DFT results

[RPBE on r2SCAN geometries] Al2Cu (#140), vacancy-mediated migration of Os, on the Al sublattice, in a pair with one Al vacancy (remark: the same calculation in r2SCAN missed its lab check): Ea for diffusion at constant cv = 0.73 eV
[optB86b-vdW on r2SCAN geometries] Nb4N3 (#139), vacancy-mediated migration of Y, on the Nb sublattice, in a pair with one Nb vacancy (remark: the same calculation in r2SCAN missed its lab check): Ea for diffusion at constant cv = 3.81 eV
[optB86b-vdW on r2SCAN geometries] NiSi2 (#225), vacancy-mediated migration of Cd, on the Si sublattice, in a pair with one Si vacancy (remark: the same calculation in r2SCAN missed its lab check; an upper bound): Ea for diffusion at constant cv = 1.21 eV
[RPBE on r2SCAN geometries] TaN (#187), vacancy-mediated migration of Be, on the N sublattice, in a pair with one N vacancy (remark: the same calculation in r2SCAN missed its lab check; may not be converged with the cell's size): Ea for diffusion at constant cv = 2.67 eV